Formula & System & Theory & Remark & Result \\
\hline
non-crystalline SiO2 with 4.1 surface OH groups per square nanometer & reaction EtSH → SEt* + H* (by S-H scission, opening one of the surface's Si-O bonds; EtSH = ethanethiol), cell footprint 1.45 nm², gas pressure set to 10 Pa & transition-state theory on rev-vdW-DF2//r2SCAN+rVV10 & this method missed its lab check on sticking probabilities; a lower path may exist; one patch of a glass that a learned potential made; the product can fall back, so it assumes a further step that takes 1 s; the slab has a lower form; with estimated vibrations & lg(r_net / s⁻¹) per site, competing pathways excluded, T = 150 °C -15.4; lg(r_net / s⁻¹) per site, competing pathways excluded, T = 250 °C -15.1; lg(r_net / s⁻¹) per site, competing pathways excluded, T = 350 °C -14.8; lg(r_net / s⁻¹) per site, competing pathways excluded, T = 450 °C -14.7 \\
clean ruthenium (0001) surface & reaction Hf(NMe2)4 → C8H23HfN4* + H* (by C-H scission; Hf(NMe2)4 = tetrakis(dimethylamido)hafnium) at a full inhibitor layer of trimethoxy(propyl)silane (bound by Si(nPr)(OMe)3 → SiC6H15O3* + ½ H2; 1.9 per nm²), cell footprint 1.57 nm², gas pressure set to 10 Pa & transition-state theory on rev-vdW-DF2//r2SCAN+rVV10 & not checked against measurements; assumes that the H is carried off; with estimated vibrations & lg(r_net / s⁻¹) per site, competing pathways excluded, T = 150 °C -15.6; lg(r_net / s⁻¹) per site, competing pathways excluded, T = 250 °C -13.9; lg(r_net / s⁻¹) per site, competing pathways excluded, T = 350 °C -12.7 \\
a-Si3N4 with 4.3 NH2/nm² and 4.3 NH/nm² & reaction [C6H4N3]* + MoO2Cl2 → Cl* + [C6H4N3]MoO2Cl at a full inhibitor layer of benzotriazole (bound by benzotriazole + NH2* → C6H4N3* + NH3; 3.4 per nm²), less one molecule per cell,, cell footprint 1.16 nm², gas pressure set to 10 Pa & transition-state theory on HSE06-D3(BJ)//r2SCAN+rVV10 & not checked against measurements; from a constrained structure, not a true saddle; its edge-sharing tetrahedra may be unusually reactive; one patch of a glass that a learned potential made; the slab has a lower form; with estimated vibrations & lg(r_net / s⁻¹) per site, competing pathways excluded, T = 250 °C 0.2; lg(r_net / s⁻¹) per site, competing pathways excluded, T = 400 °C 0.3; lg(r_net / s⁻¹) per site, competing pathways excluded, T = 550 °C 0.3 \\
clean tungsten (110) surface & reaction HfCl4 → HfCl3* + Cl* at a full inhibitor layer of 1,2,4-triazole (bound by triazole → C2H3N3*; 2.7 per nm²), cell footprint 1.48 nm², gas pressure set to 10 Pa & transition-state theory on rev-vdW-DF2//r2SCAN+rVV10 & not checked against measurements; the product can fall back, so it assumes a further step that takes 1 s; with estimated vibrations & lg(r_net / s⁻¹) per site, competing pathways excluded, T = 150 °C 4.0; lg(r_net / s⁻¹) per site, competing pathways excluded, T = 250 °C 3.4; lg(r_net / s⁻¹) per site, competing pathways excluded, T = 350 °C 0.9 \\